Simulation summary

With r²SCAN, we obtain for SrTiO3 in the cubic Pm-3m structure with 12.5% of the Ti atoms replaced by Ta (2.1×10²¹ cm⁻³) (periodic array of neutral dopants, at the undoped r2SCAN lattice, no spin-orbit coupling) (remark: not checked against measurements; forms that distort the whole host were lower) an ε_F − ε_c for rigid undoped-host bands at matched electron concentration of 0.220 eV and a DOS at the Fermi level in the rigid-band approximation (undoped host, same electron density) of 1.6e+22 per eV per cm³. Calculations on β-Ga2O3 (C2/m) with 5.56% I occupancy of the O sublattice (N_I = 3.2×10²¹ cm⁻³) (periodic array of neutral dopants, site beside 3 Ga (1 of them tetrahedral), at the undoped r2SCAN lattice, no spin-orbit coupling) with HSE06 on r²SCAN geometries (remark: not checked against measurements) yield an E_F − E_C (undoped host with the same number of electrons in jellium) of 2.039 eV. With TASK on r²SCAN geometries, we obtain for InN (space group P63mc) doped with 2.0×10²¹ cm⁻³ C (6.25% of the In sublattice) (periodic array of neutral dopants, at the undoped r2SCAN lattice, site symmetry m, no spin-orbit coupling) (remark: not checked against measurements; the host is distorted throughout the cell) an E_F − E_C (undoped host with the same number of electrons in jellium) of 2.095 eV. Calculations on SrTiO3 in the cubic Pm-3m structure with 2.08% of the O atoms replaced by F (1.0×10²¹ cm⁻³) (periodic array of neutral dopants, at the undoped r2SCAN lattice, no spin-orbit coupling) with HSE06 on r²SCAN geometries (remark: not checked against measurements; forms that distort the whole host were lower) yield an E_F − E_C (undoped host with the same number of electrons in jellium) of 0.178 eV. With TASK on r²SCAN geometries, we obtain for Se-substituted GaAlAs2 (P-4m2, 6.25% of the As sublattice, dopant concentration 1.4×10²¹ cm⁻³) (ordered alloy, periodic array of neutral dopants, at the undoped r2SCAN lattice, no spin-orbit coupling) (remark: not checked against measurements) an ε_F − ε_c for rigid undoped-host bands at matched electron concentration of 0.586 eV and a DOS at the Fermi level in the rigid-band approximation (undoped host, same electron density) of 6.9e+21 per eV per cm³. With r²SCAN, we obtain for heavily selenium-doped BAs (F-43m, 2.3×10²¹ dopant atoms/cm³ on 6.25% of the arsenic sites) (periodic array of neutral dopants, at the undoped r2SCAN lattice, no spin-orbit coupling) (remark: not checked against measurements) an ε_F − ε_c for rigid undoped-host bands at matched electron concentration of 0.440 eV and a DOS at the Fermi level in the rigid-band approximation (undoped host, same electron density) of 9.4e+21 per eV per cm³. Calculations on GaN (space group P63mc) doped with 2.7×10²¹ cm⁻³ Zr (6.25% of the Ga sublattice) (periodic array of neutral dopants, at the undoped r2SCAN lattice, no spin-orbit coupling) with HSE06 on r²SCAN geometries (remark: not checked against measurements; dopant states pin the Fermi level, so the carrier count is an estimate) yield an ε_F − ε_c for rigid undoped-host bands at matched electron concentration of 1.591 eV and a DOS at the Fermi level in the rigid-band approximation (undoped host, same electron density) of 2.6e+21 per eV per cm³. Calculations on BAs (F-43m) with Ge on 6.25% of the B sites (2.3×10²¹ cm⁻³) (periodic array of neutral dopants, at the undoped r2SCAN lattice, no spin-orbit coupling) with HSE06 on r²SCAN geometries (remark: not checked against measurements; the Fermi level is uncertain) yield a Fermi level relative to the conduction band minimum of 0.453 eV. Calculations on bulk AlP (F-43m) in which 1.56% of the phosphorus sites are occupied by selenium (impurity density 3.8×10²⁰ cm⁻³) (periodic array of neutral dopants, at the undoped r2SCAN lattice, no spin-orbit coupling) with r²SCAN (remark: not checked against measurements) yield a Fermi level relative to the conduction band minimum of 0.225 eV. Calculations on heavily tin-doped BAs (F-43m, 2.3×10²¹ dopant atoms/cm³ on 6.25% of the boron sites) (periodic array of neutral dopants, at the undoped r2SCAN lattice, no spin-orbit coupling) with HSE06 on r²SCAN geometries (remark: not checked against measurements) yield an ε_F − ε_c for rigid undoped-host bands at matched electron concentration of 0.450 eV and a DOS at the Fermi level in the rigid-band approximation (undoped host, same electron density) of 9.2e+21 per eV per cm³. Calculations on heavily sulfur-doped GaP (F-43m, 1.5×10²¹ dopant atoms/cm³ on 6.25% of the phosphorus sites) (periodic array of neutral dopants, at the undoped r2SCAN lattice, no spin-orbit coupling) with HSE06 on r²SCAN geometries (remark: not checked against measurements; the sampled k-points may miss some valleys) yield a Fermi level relative to the conduction band minimum of 0.345 eV. Calculations on bulk GaP (F-43m) in which 1.56% of the gallium sites are occupied by silicon (impurity density 3.9×10²⁰ cm⁻³) (periodic array of neutral dopants, at the undoped r2SCAN lattice, no spin-orbit coupling) with LAK on r²SCAN geometries (remark: not checked against measurements; the sampled k-points may miss some valleys) yield a Fermi level relative to the conduction band minimum of 0.126 eV. With HSE06 on r²SCAN geometries, we obtain for Zn2SnO4 (P4122) with Ti at 1.5×10²¹ cm⁻³ on 6.25% of Zn sites (periodic array of neutral dopants, site beside 6 O, at the undoped r2SCAN lattice, site symmetry 2, no spin-orbit coupling) (remark: not checked against measurements) an ε_F − ε_c for rigid undoped-host bands at matched electron concentration of 1.385 eV and a DOS at the Fermi level in the rigid-band approximation (undoped host, same electron density) of 2.2e+21 per eV per cm³. With r²SCAN, we obtain for β-Ga2O3 (C2/m) with 8.33% Re occupancy of the Ga sublattice (N_Re = 3.2×10²¹ cm⁻³) (periodic array of neutral dopants, site beside 6 O, at the undoped r2SCAN lattice, no spin-orbit coupling) (remark: not checked against measurements; dopant states pin the Fermi level, so the carrier count is an estimate) a Fermi level relative to the conduction band minimum of 0.649 eV. With HSE06 on r²SCAN+rVV10 geometries, we obtain for γ-InSe (R3m) with Cl on 6.25% of the Se sites (1.1×10²¹ cm⁻³) (bulk layered crystal, periodic array of neutral dopants, site beside 3 In (in its layer's upper half, along z), at the undoped r2SCAN+rVV10 lattice, no spin-orbit coupling) (remark: not checked against measurements) an ε_F − ε_c for rigid undoped-host bands at matched electron concentration of 0.893 eV and a DOS at the Fermi level in the rigid-band approximation (undoped host, same electron density) of 7.6e+21 per eV per cm³. Calculations on Al:CdS in the wurtzite (P6₃mc) phase at [Al] = 1.2×10²¹ cm⁻³ (6.25% of the Cd sites) (periodic array of neutral dopants, at the undoped r2SCAN+rVV10 lattice, no spin-orbit coupling) with HSE06 on r²SCAN geometries (remark: not checked against measurements) yield an E_F − E_C (undoped host with the same number of electrons in jellium) of 1.424 eV.